Calculations on HCl at the OH-terminated 4H-SiC(0001) surface, one OH per topmost Si (not dissociated, surface concentration 1.02E14 cm-2) with CCSD(T)-corrected RPA+rSE//r2SCAN+rVV10 (remark: not checked against measurements; an idealized termination) yield an adsorption energy (negative if bound) of -0.26 eV.

With DD-RSH-CAM, we obtain for tungsten on the zinc site in sphalerite ZnTe (remark: spin-orbit coupling matters here, and is left out; less sure for a partly filled d or f shell; a charge may not be stable) a transition level above valence band (-1/-2) of 2.79 eV and a transition level below conduction band (-1/-2) of 0.01 eV.

Calculations on LuSi (space group Cmcm) with LAK (remark: not checked against measurements) yield a product ρλ of resistivity and mean free path (constant mean free path, along a) of 45.6 ×10⁻¹⁶ Ω m², a product ρλ of resistivity and mean free path (constant mean free path, along b) of 31.4 ×10⁻¹⁶ Ω m², a product ρλ of resistivity and mean free path (constant mean free path, along c) of 7.47 ×10⁻¹⁶ Ω m² and a product ρλ of resistivity and mean free path (constant mean free path, averaged over directions) of 16.0 ×10⁻¹⁶ Ω m².

With rev-vdW-DF2, we obtain for splitting of surface-bound SiClOC(CH3)(CHC(CH3)(O)) into acac* and SiCl* on the Co/Si-terminated (100) facet of CoSi (acac: acetylacetonate) (remark: the saddle has no imaginary mode on a rigid slab) a O-Si distance in the transition state (breaking bond) of 2.92 Å, a net Bader charge on the adsorbate in the transition state of -1.22 e and a zero-point correction to the forward barrier of -0.02 eV.

Calculations on the initial uptake of tricarbonyl(trimethylenemethane)ruthenium after the inhibitor (dimethylamino)trimethylsilane (100 Pa; a layer with a one-molecule gap in each cell wherever it stays) on clean Ru(0001) surface versus an a-SiO2 surface with 4.1 OH groups per nm² (10 Pa precursor partial pressure) with transition-state theory on rev-vdW-DF2//r2SCAN+rVV10 (no better than guessing on published processes) (remark: this method missed its lab check on sticking probabilities; first steps on ideal surfaces, not a film's selectivity; one patch of a glass that a learned potential made; the limits are for a further step that takes 1 s or no time; the reference surface relaxed to a lower form; the slab has a lower form; this approach missed its lab check on selectivity; uptake on Ru(0001) may be too high; uptake on SiO2 is rough) yield a lower limit of log10 of the uptake rate on Ru(0001) over that on SiO2 (250 °C) of 16.8 and a upper limit of log10 of the uptake rate on Ru(0001) over that on SiO2 (250 °C) of 19.3.

Calculations on an interstitial tantalum atom in zinc-blende AlAs (space group F-43m, #216) with DFT-HSE06 (remark: a lower state may be missing; this method missed its lab check on levels) yield an emission width at 300 K (hole capture at charge +1) of 0.26 eV.

With rev-vdW-DF2, we obtain for the reaction C2H5* → C2H4* + H* on Al-terminated θ-CuAl2(001) precovered with 10.9 O per nm² (1.46 nm² cell) (remark: the layer has a lower arrangement that the search missed; the surface itself rearranges; may include a further rebuilding of the surface) a C-H distance in the transition state (breaking bond) of 2.07 Å, a magnitude of the transition state's imaginary frequency (rigid slab) of 63 cm-1, a net Bader charge on the adsorbate in the transition state of -0.82 e and a zero-point correction to the forward barrier of -0.13 eV.

Calculations on ScI3 (space group R-3, #148) with RPBE//rev-vdW-DF2 (remark: not checked against measurements) yield a harmonic enthalpy of formation at 298 K (from solid Sc and I2 gas at 1 bar) of -1.245 eV/atom.

Calculations on polar orthorhombic (Pca21) ZrO2 with Ce on 6.25% of the cation sites (coherent with the (111) plane of the polar phase at 0% biaxial strain, in its own most stable orientation, one SQS supercell (Zr30Ce2O64)) with HSE06 on r2SCAN+rVV10 geometries (remark: not checked against measurements) yield a highest filled level relative to the polar Pca21 film's (aligned at the anions) of 0.00 eV and a lowest empty level relative to the polar Pca21 film's (aligned at the anions) of 0.00 eV.

With DFT-r2SCAN, we obtain for an O atom (neighbours Ga at 1.81 Å (which has 4 O), Zn at 1.92 Å (4 O), In at 2.11 Å (5 O); 2.8 Å from the defect) at an O vacancy (charge 0; the missing O was bonded to 2 In, 1 Ga and 1 Zn; nearest metals Ga at 1.8 Å, In at 2.1 Å, In at 2.1 Å, Zn at 2.5 Å and Ga at 3.5 Å) in non-crystalline In–Ga–Zn oxide with [In]:[Ga]:[Zn] = 5:1:3 (remark: not checked against measurements; a learned potential made the glass; with the core hole its sign may differ) an initial-state O 1s binding-energy shift (relative to its element's mean in the defect-free film) of 0.17 eV and an initial-state O 1s binding-energy shift (relative to the same atom without the defect) of -0.45 eV.

With DFT-r2SCAN, we obtain for interstitial N at the 30° Shockley partial in Si (space group Fd-3m) (Burgers vector 1/6⟨112⟩, line along ⟨110⟩, glide plane (111), core structure: glide set, with its core atoms paired along the line, one defect per 15.4 Å of line) (remark: this method missed its lab check) a binding energy to the dislocation (positive if they attract, Fermi level 0.14 eV above the valence band) of 1.27 eV and a binding energy to the dislocation (positive if they attract, Fermi level 0.73 eV above the valence band) of 1.32 eV.

With DFT-r2SCAN, we obtain for iron on the gallium site in InGaZnO4 (space group P2/m, #10) (ordered cations, spin moment of 4 μB in the +1 charge state and 5 μB in the 0 charge state) (remark: such energies were too low in their lab check) a vertical emission energy if radiative (electron capture at charge +1) of 0.39 eV and a vertical photoionization energy (hole release from charge +1) of 1.40 eV.

Calculations on an O atom (bonded to 4 Hf at 2.03 to 2.32 Å; 2.5 Å from the defect's centre; 3.3 Å into the amorphous HfO2 from the interface) at an O vacancy (charge 0; 4.4 Å into the amorphous HfO2 from the interface) in a stack of a-HfO2 on a-In3GaZn2O8 with r2SCAN ΔSCF on HSE06 geometries (remark: atoms' shifts narrowly missed their lab check; one small model of the interface; includes this model's interface dipole) yield a core-level O 1s binding-energy shift (relative to the mean line inside the amorphous In3GaZn2O8 without the defect) of -0.10 eV.

Calculations on a free-standing 0.33 nm thick (100) film of TiSi (space group Pnma) (4 atomic layers, both faces Ti-terminated and cut 0.86 Å above the next Si layer, 300 K, current along [010]) with DFT-r2SCAN (remark: not checked against measurements; very sensitive to the Fermi level) yield a ballistic conductance per width of 0.942 G₀/nm, a ballistic conductance per cross-sectional area of 0.224 ×10¹⁵ S/m², a ratio to the bulk's ballistic conductance per area of 0.892 and a ratio to the bulk's conductivity (at the same constant relaxation time) of 0.685.

Calculations on thermal ALD of TiSi2 on Si-terminated C54-TiSi2(111) from TiCpCl3, then SiH3Cl (doses: 10 Pa for 2 s then 100 Pa for 10 s, with 5 s purges) with a mean-field microkinetic model on r2SCAN+rVV10//rev-vdW-DF2 (worse than guessing on published processes) (remark: this model missed its lab check; the model has no sink for the precursor's carbon, so any that stays limits growth; saturation is unsure, as dense layers rebuild the surface; no growth of TiSi2, with solid SiC favoured; that may be false, as this functional puts deposition too far uphill) yield a net Si growth per cycle (200 °C) of 0.00 atoms/nm², a net Ti growth per cycle (200 °C) of 0.00 atoms/nm², a net Si growth per cycle (300 °C) of 0.00 atoms/nm², a net Ti growth per cycle (300 °C) of 0.00 atoms/nm², a net Si growth per cycle (400 °C) of 0.00 atoms/nm² and a net Ti growth per cycle (400 °C) of 0.00 atoms/nm².

Calculations on layered hexagonal (held flat) AlN with Sc on 50% of the cation sites, with the dopants filling whole columns along c (stress-free, Al24Sc24N48 cell) with r2SCAN+rVV10 yield a volume per cation site of 23.06 Å³ and a c/a ratio of 1.256.

Calculations on the gas-phase dipolar dissociation e⁻ + AlH3(AsH3) → AlH3⁻ + AsH3⁺ + e⁻ with B2GP-PLYP-D3(BJ)//ωB97X-D3(BJ) (remark: not checked against measurements) yield a thermochemical threshold energy at 0 K of 9.85 eV.

With transition-state theory on rev-vdW-DF2//r2SCAN+rVV10, we obtain for the ligand transfer F* + Si(CH3)4 → CH3* + SiF(CH3)3, which hands CH3 to a top Mg atom (originally bonded to 5 F) on MgF2(110) facet (simulation cell with a 1.58 nm² cross-section parallel to the surface) (remark: r2SCAN+rVV10 missed its lab check on barriers) a log10 of the rate constant of crossing the barrier in s⁻¹ (from the adsorbed state, 150 °C) of -15.6, a log10 of the rate constant of crossing the barrier in s⁻¹ (from the adsorbed state, 250 °C) of -10.1 and a log10 of the rate constant of crossing the barrier in s⁻¹ (from the adsorbed state, 350 °C) of -6.3.

With r2SCAN+rVV10//rev-vdW-DF2, we obtain for ligand loss from adsorbed Ru(cyclo[C(CHCH3)CHCHCHCHCH])(chd) to give Ru(chd)* and cyclo[C(CHCH3)CHCHCHCHCH]* on Ru(0001) (chd: 1,3-cyclohexadiene) (remark: this method puts whole depositions too far uphill) a reaction energy (each species adsorbed separately) of -0.41 eV.

Calculations on orthorhombic antipolar ZrO2 (space group No. 61, Pbca) containing germanium on 6.25% of its cation sites (coherent with the (111) plane of the polar phase at 0% biaxial strain, in its own most stable orientation, one SQS supercell (Zr30Ge2O64)) with r2SCAN+rVV10 (remark: not checked against measurements) yield an energy relative to the polar Pca21 film of 18.7 meV per formula unit.

Calculations on the etch step (*NH)(*O)2SiF + H(g) → (*O)2SiHF + *NH• (H• breaking the Si-N back bond, from the Si side; NH in place of one of the site's O neighbours) on α-cristobalite SiO2(101) with 4.9 Q3 silanols per nm² (simulation cell with a 1.63 nm² cross-section parallel to the surface) with r2SCAN+rVV10 (remark: the saddle may be that of another motion) yield a Bader charge of the reacting Si atom at the transition state of 3.23 e, a Bader charge of the reacting N atom at the transition state of -1.21 e and a Bader charge of the reacting H atom at the transition state of -0.66 e.

With LDA on r2SCAN+rVV10 geometries, we obtain for an isolated slab with 5 metal-atom layers built from bulk P21/c Hf0.5Zr0.5O2 in the (-111) orientation (alternately stacked Hf and Zr planes, 2 F replacing one O at a coverage of 2 substitution(s) per 44 Å² cell on each face) (remark: not checked against measurements) a surface energy (mean of both faces, relative to the crystal and free HF and H2O at 0 K) of -0.24 J/m², an energy relative to the bulk monoclinic (P21/c) phase and free HF and H2O at 0 K of -64.9 meV per cation, an energy change from the bare film (per O replaced by 2 F, taking up HF and giving off H2O, negative if favorable) of -2.166 eV and a magnitude of the difference between its faces' vacuum levels of 0.79 eV.

Calculations on a Ga atom (bonded to 4 O; 3.64 Å from the defect) at an O vacancy holding one H (charge -1; as H on metal; the missing O was bonded to 3 In; nearest metals In at 2.1 Å, In at 2.1 Å, In at 3.1 Å, In at 3.6 Å and Ga at 3.7 Å) in non-crystalline In–Ga–Zn oxide with [In]:[Ga]:[Zn] = 10:1:1 with DFT-r2SCAN (remark: such values missed their lab check; a learned potential made the glass; it may ionize in a larger cell; metals trap two of the electrons, and in HSE06 such forms are almost never as stable as charge +1; includes a lasting rearrangement of the glass; the sign means little, as η is near 1) yield a quadrupole coupling C_Q of ⁷¹Ga of -5.6 MHz and a field-gradient asymmetry η of 0.93.

With ωB97X-D3(BJ), we obtain for gaseous Co(NH2)(chd) (name: amido(1,3-cyclohexadiene)cobalt) (remark: a ground state's spin is unsure) a Co-N distance of 1.828 Å, a shortest Co-C distance (center to ligand) of 2.049 Å, a longest Co-C distance (center to ligand) of 2.250 Å and a N-Co-chd angle of 153 degrees.